solid NiCl₂ (R-3m), etch reaction NiCl2(s) + H2(g) → NiHCl(g) + HCl(g) by HSE06-D3(BJ)//r2SCAN+rVV10 (remark: only r2SCAN+rVV10 has a lab check's verdict) → overall reaction energy per atom removed 4.00 eV
glassy AlOF, reaction Al* + 3 F* + Sn(acac)2(g) → Al vacancy + AlF2(acac)(g) + SnF(acac)(g) at a top Al atom (originally bonded to 4 F and 2 O), reconstructed surface, 1.39 nm² cell by ωB97M-V//r2SCAN+rVV10 (remark: r2SCAN+rVV10 missed its lab check on which materials etch; one site of one small amorphous model) → overall reaction energy per atom removed 4.04 eV
solid TiO₂ (I41/amd), etch reaction TiO2(s) + 4 Hacac(g) → Ti(acac)4(g) + 2 H2O(g) by rev-vdW-DF2//r2SCAN+rVV10 (remark: only r2SCAN+rVV10 has a lab check's verdict) → overall reaction energy per atom removed 0.80 eV
GaF3(01-12) with one added GaF3 unit, reaction Ga* + 3 F* + 2 Hacac(g) → GaF(acac)2(g) + 2 HF(g) at the added Ga atom (originally bonded to 6 F), 2.01 nm² cell by rev-vdW-DF2//r2SCAN+rVV10 (remark: r2SCAN+rVV10 missed its lab check on which materials etch) → overall reaction energy per atom removed 1.32 eV